Computed values

amorphous SiO$_{2}$ with 4.1×10¹⁴ OH/cm², tetrakis(tert-butoxo)hafnium adsorbed on a full inhibitor layer of (dimethylamino)trimethylsilane (bound by SiMe3(NMe2) + H* → SiC3H9* + C2H7N; 2.8 per nm²), 1.45 nm² periodic slab, gas held at 10 Pa by transition-state theory on rev-vdW-DF2//r2SCAN+rVV10 (remark: not checked against measurements; one patch of a glass that a learned potential made; the slab has a lower form; with estimated vibrations) -> log10 of the fractional coverage of physisorbed or chemisorbed intact molecules in equilibrium with the gas at 250 °C, not counting reactions -10.7